## elemental ruthenium (space group No. 194), exchange of a solute Mg atom with a neighboring Ru vacancy, 2.7 Å hop along (1, 1, 0) in fractional coordinates
LAK + a wind-force scattering model results
remark: the same calculation in r2SCAN missed its lab check; its sign is often wrong in transition metals
electron-wind coefficient K = Z*_wind ρ for current along the jump (negative for a push along the electron flow): 36 uOhm cm

## columbium (space group No. 229), exchange of a solute Ga atom with a neighboring Nb vacancy, 2.86 Å hop along (0.5, 0.5, 0.5) in fractional coordinates
RPBE + a wind-force scattering model results
remark: the same calculation in r2SCAN missed its lab check; its sign is often wrong in transition metals
electron-wind coefficient K = Z*_wind ρ for current along the jump (negative for a push along the electron flow): 64 uOhm cm

## ScAl2 (space group No. 227), single Sc self-diffusion hop by the vacancy mechanism, 3.27 Å hop along (0.25, 0.25, 0.25) in fractional coordinates
LAK + a wind-force scattering model results
remark: the same calculation in r2SCAN missed its lab check; its sign is often wrong in transition metals
electron-wind coefficient K = Z*_wind ρ for current along the jump (negative for a push along the electron flow): -295 uOhm cm

## Ag (space group Fm-3m), jump of one solute Ga atom into a neighboring Ag vacancy, 2.9 Å jump with fractional vector 0, 0.5, 0.5
LAK + a wind-force scattering model results
remark: the same calculation in r2SCAN missed its lab check
electron-wind coefficient K = Z*_wind ρ for current along the jump (negative for a push along the electron flow): -441 uOhm cm

## titanium monosilicide (space group No. 62), single Ti self-diffusion hop by the vacancy mechanism, 3.19 Å hop along (-0.35, 0.5, 0.26) in fractional coordinates
PBEsol + a wind-force scattering model results
remark: the same calculation in r2SCAN missed its lab check; may be far off, as the crystal has few carriers; its sign is often wrong in transition metals
electron-wind coefficient K = Z*_wind ρ for current along the jump (negative for a push along the electron flow): -93 uOhm cm

## aluminium (space group No. 225), exchange of a solute Ti atom with a neighboring Al vacancy, 2.83 Å hop along (0, 0.5, 0.5) in fractional coordinates
LAK + a wind-force scattering model results
remark: the same calculation in r2SCAN missed its lab check
electron-wind coefficient K = Z*_wind ρ for current along the jump (negative for a push along the electron flow): -709 uOhm cm

## molybdenum (space group No. 229), exchange of a solute Si atom with a neighboring Mo vacancy, 2.73 Å hop along (0.5, 0.5, 0.5) in fractional coordinates
PBEsol + a wind-force scattering model results
remark: the same calculation in r2SCAN missed its lab check; its sign is often wrong in transition metals
electron-wind coefficient K = Z*_wind ρ for current along the jump (negative for a push along the electron flow): 68 uOhm cm

## elemental tantalum (space group No. 229), exchange of a solute Sn atom with a neighboring Ta vacancy, 2.86 Å hop along (0.5, 0.5, 0.5) in fractional coordinates
PBEsol + a wind-force scattering model results
remark: the same calculation in r2SCAN missed its lab check; its sign is often wrong in transition metals
electron-wind coefficient K = Z*_wind ρ for current along the jump (negative for a push along the electron flow): 103 uOhm cm

## AlCu (space group No. 12), single Al self-diffusion hop by the vacancy mechanism, Al(2d) → Al(4i), d = 2.88 Å, Δr = (-0.12, 0, -0.5) in fractional coordinates, final site with shortest bond to Cu of 2.50 Å, monoclinic angle β = 125°
r2SCAN + a wind-force scattering model results
remark: this method missed its lab check
electron-wind coefficient K = Z*_wind ρ for current along the jump (negative for a push along the electron flow): -58 uOhm cm

## ZrSi2 (space group Cmcm), jump of one host Si atom into a neighboring Si vacancy, 2.39 Å jump with fractional vector 0, -0.1, -0.5, from the 4c Si site whose nearest neighbor is Si at 2.39 Å to an equivalent one
r2SCAN + a wind-force scattering model results
remark: this method missed its lab check; the calculated sign isn't robust; its sign is often wrong in transition metals
electron-wind coefficient K = Z*_wind ρ for current along the jump (negative for a push along the electron flow): -17 uOhm cm
electron-wind force coefficient K, Z_wind × ρ, b-axis current (minus sign means driven along the electron flow): -25 uOhm cm
wind effective valence multiplied by resistivity, K, for current flow parallel to c (negative sign for a wind force along the electron flow): -11 uOhm cm

## WAl5 (space group No. 182), single Al self-diffusion hop by the vacancy mechanism, Al(6g) → equivalent site, jump length 2.79 Å, fractional displacement (0.33, 0.66, 0)
LAK + a wind-force scattering model results
remark: the same calculation in r2SCAN missed its lab check; the scattering model may not suit this case; its sign is often wrong in transition metals
electron-wind coefficient K = Z*_wind ρ for current along the jump (negative for a push along the electron flow): -35 uOhm cm

## copper (space group No. 225), exchange of a solute Ir atom with a neighboring Cu vacancy, 2.53 Å hop along (0, 0.5, 0.5) in fractional coordinates
LAK + a wind-force scattering model results
remark: the same calculation in r2SCAN missed its lab check
electron-wind coefficient K = Z*_wind ρ for current along the jump (negative for a push along the electron flow): -513 uOhm cm

## lanthanum disilicide (space group No. 141), single Si self-diffusion hop by the vacancy mechanism, 2.44 Å hop along (-0.5, 0, 0.08) in fractional coordinates
r2SCAN + a wind-force scattering model results
remark: this method missed its lab check; its sign is often wrong in transition metals
electron-wind coefficient K = Z*_wind ρ for current along the jump (negative for a push along the electron flow): -228 uOhm cm
wind effective valence multiplied by resistivity, K, for current flow parallel to c (negative sign for a wind force along the electron flow): -164 uOhm cm
electron wind force coefficient K, ρZ*_wind, for I ⊥ c axis (negative if the atom is driven along the electron flow): -244 uOhm cm

## titanium disilicide (space group No. 63), single Si self-diffusion hop by the vacancy mechanism, 2.51 Å hop between symmetry-equivalent Si sites (Wyckoff 4c, shortest bond Si–Si 2.51 Å), jump vector (0.5, 0, 0.5) in fractional coordinates
PBEsol + a wind-force scattering model results
remark: the same calculation in r2SCAN missed its lab check; the scattering model may not suit this case; its sign is often wrong in transition metals
electron-wind coefficient K = Z*_wind ρ for current along the jump (negative for a push along the electron flow): -121 uOhm cm

## Al3Zr (space group I4/mmm), jump of one host Al atom into a neighboring Al vacancy, 2.95 Å jump with fractional vector 0, -0.5, -0.13, from the 4c Al site to the 4e Al site, D023 structure
RPBE + a wind-force scattering model results
remark: the same calculation in r2SCAN missed its lab check; the scattering model may not suit this case; its sign is often wrong in transition metals
electron-wind coefficient K = Z*_wind ρ for current along the jump (negative for a push along the electron flow): -71 uOhm cm

## Ni3Si (space group Pm-3m), jump of one host Ni atom into a neighboring Ni vacancy, 2.45 Å jump with fractional vector 0.5, 0, 0.5
r2SCAN + a wind-force scattering model results
remark: this method missed its lab check; may be far off, as the crystal has few carriers; rough, as the atom's moment jumps along the path; rough, as its electronic state may switch along the path; not relaxed in its magnetic state; its sign is often wrong in transition metals
electron-wind coefficient K = Z*_wind ρ for current along the jump (negative for a push along the electron flow): -61 uOhm cm

## AlRe2 (space group No. 139), single Re self-diffusion hop by the vacancy mechanism, 2.98 Å hop along (-1, 0, 0) in fractional coordinates
RPBE + a wind-force scattering model results
remark: the same calculation in r2SCAN missed its lab check; its sign is often wrong in transition metals
electron-wind coefficient K = Z*_wind ρ for current along the jump (negative for a push along the electron flow): -157 uOhm cm

## palladium monosilicide (space group No. 62), single Si self-diffusion hop by the vacancy mechanism, 2.76 Å hop along (-0.35, -0.5, -0.14) in fractional coordinates
LAK + a wind-force scattering model results
remark: the same calculation in r2SCAN missed its lab check; its sign is often wrong in transition metals
electron-wind coefficient K = Z*_wind ρ for current along the jump (negative for a push along the electron flow): -159 uOhm cm

## calcium monosilicide (space group No. 63), single Si self-diffusion hop by the vacancy mechanism, 3.9 Å hop along (0, 0, -1) in fractional coordinates
RPBE + a wind-force scattering model results
remark: the same calculation in r2SCAN missed its lab check
electron-wind coefficient K = Z*_wind ρ for current along the jump (negative for a push along the electron flow): -364 uOhm cm

## wolfram (space group No. 229), exchange of a solute Ru atom with a neighboring W vacancy, 2.74 Å hop along (0.5, 0.5, 0.5) in fractional coordinates
r2SCAN + a wind-force scattering model results
remark: this method missed its lab check; its sign is often wrong in transition metals
electron-wind coefficient K = Z*_wind ρ for current along the jump (negative for a push along the electron flow): -356 uOhm cm

## NiAl3 (space group No. 62), single Al self-diffusion hop by the vacancy mechanism, migration between crystallographically equivalent aluminum sites (8d) 2.83 Å apart, Δr = (0, -0.39, 0) in reduced coordinates
r2SCAN + a wind-force scattering model results
remark: this method missed its lab check; its sign is often wrong in transition metals
electron-wind coefficient K = Z*_wind ρ for current along the jump (negative for a push along the electron flow): -37 uOhm cm